Computed values

Zr<sub>4</sub>CdGa intermetallic [#97], -2% uniaxial strain along [110] by LDA => near-Fermi-level density of states (DOS, window half-width ≈ 0.2 eV) 1.250 states/eV per atom
rubidium sodium indium silicide RbNaIn<sub>2</sub>Si<sub>2</sub> [#99] by HSE06 => near-Fermi-level density of states (DOS, window half-width ≈ 0.2 eV) 0.126 states/eV per atom
La2AgIn3 [P3m1] by PBEsol => near-Fermi-level density of states (DOS, window half-width ≈ 0.2 eV) 0.269 states/eV per atom, Voigt–Reuss–Hill shear modulus 36.11 GPa, Hill-averaged Young's modulus 90.51 GPa, c<sub>11</sub> 117.6 GPa, c<sub>12</sub> 53.93 GPa, c<sub>13</sub> 37.93 GPa
Sc<sub>3</sub>Se<sub>2</sub>S [#71], -1% uniaxial strain along [001] by LDA => near-Fermi-level density of states (DOS, window half-width ≈ 0.2 eV) 0.492 states/eV per atom, energy difference ΔE with respect to the unstrained lattice 0.636 meV per atom, stress along the uniaxial loading direction (positive for tension) -1.052 GPa
BaCuSn<sub>3</sub> intermetallic [#107], +1% biaxial strain in the (100) plane by optB88-vdW => near-Fermi-level density of states (DOS, window half-width ≈ 0.2 eV) 0.296 states/eV per atom, energy difference ΔE with respect to the unstrained lattice 0.598 meV per atom, average in-plane stress (tensile positive) 0.466 GPa
HfZrSi [P4/nmm] by r²SCAN+rVV10 => near-Fermi-level density of states (DOS, window half-width ≈ 0.2 eV) 0.571 states/eV per atom
NaCl-type CdSe, -2.4% biaxial strain in the (110) plane by r2SCAN => near-Fermi-level density of states (DOS, window half-width ≈ 0.2 eV) 0.154 states/eV per atom, average Fermi velocity 3.235 10⁵ m/s, energy difference ΔE with respect to the unstrained lattice 10.42 meV per atom, average in-plane stress (tensile positive) -3.095 GPa
Ir2TaSc [Pm, No. 6] by PBEsol => near-Fermi-level density of states (DOS, window half-width ≈ 0.2 eV) 0.611 states/eV per atom, average Fermi velocity 4.573 10⁵ m/s, Voigt–Reuss–Hill shear modulus 49.60 GPa, Hill-averaged Young's modulus 138.3 GPa, ħω_p (directional average) 4.932 eV, direction-averaged resistivity scaling figure of merit (ρ<sub>0λ</sub>) 10.67 10⁻¹⁶ Ω m²
MoNi<sub>3</sub>Zn<sub>2</sub> intermetallic [#123] by mBEEF => near-Fermi-level density of states (DOS, window half-width ≈ 0.2 eV) 0.545 states/eV per atom
MoHfSe4 [C2/m, No. 12] by OFR2 => near-Fermi-level density of states (DOS, window half-width ≈ 0.2 eV) 0.758 states/eV per atom, max. atomic spin moment m<sub>s</sub> 0.000 Bohr magnetons
NiCuGa intermetallic [#38] by r²SCAN+rVV10 => near-Fermi-level density of states (DOS, window half-width ≈ 0.2 eV) 0.363 states/eV per atom
W4PdSi5 [P4/mmm] by MS-B86bl => near-Fermi-level density of states (DOS, window half-width ≈ 0.2 eV) 0.682 states/eV per atom